{"formula": "In3TeS2Cl3", "sg": "Cmc21", "xc": "r2SCAN+rVV10", "ΔH_f [eV per atom]": -0.96}
{"formula": "La5Bi2Th3SbO8Te", "sg": "P4mm", "case": "temperature: 300", "xc": "Boltzmann equation in PET-MAD, on a structure that the potential relaxed and DFT didn't", "coherence fraction κ_C/κ_L at 300 K (MLIP, BTE) [%]": 2.71, "MLIP-BTE ratio of four-phonon to total scattering for heat-conducting modes at T = 300 K [%]": 8.0, "thermal-conductivity-weighted median phonon mean free path at 300 K from the BTE with a machine-learning interatomic potential [nm]": 27.7, "κ_lat (a axis, 300 K, MLIP-BTE) [W/m·K]": 9.51, "κ_ph,b (300 K, MLIP + BTE) [W/m·K]": 9.51, "κ_L along c at 300 K (MLIP-BTE) [W/m·K]": 1.78}
{"formula": "TiOsIrAl", "sg": "F-43m", "xc": "DFT (r2SCAN)", "density ρ [g/cm3]": 13.53, "formation energy ΔE_cp relative to the most competing phases [meV atom⁻¹]": -50, "cohesive energy [eV per atom]": 6.85}
{"formula": "SiO2", "sg": "P-4", "xc": "DFT (PBEsol)", "ΔH_f [eV per atom]": -2.83, "measured": "SiO2 (alpha, P3121): formation enthalpy -910.94 kJ/mol (298 K)"}